Computed values

With r2SCAN ΔSCF on r2SCAN+rVV10 geometries, we obtain for a surface Hf atom (bonded to 6 O, and to Xe of the adsorbate; 1.2 Å below the adsorbate-free surface's top heavy atom) beside reacted XeF2 (split into Xe (on Hf) and 2 × F (on Hf)) on bare monoclinic HfO2(-111) (coverage 0.76 per nm²) (remark: its lab check passed, but had no case like this; its calibration, in a metal, may not carry over; other products may be lower; less sure for a transition metal in a compound) a Hf 4f7/2 core ionization energy (relative to the vacuum level of the surface with no adsorbate, calibrated using one experimental peak) of 21.76 eV.